Computed values

1. W3Ru (Pm-3n): r²SCAN density ρ 17.55 g/cm³, average nearest-neighbor distance 2.564 Å, unit-cell parameter a 4.980 Å, mean W-site bond distance (CN = 14) 2.894 Å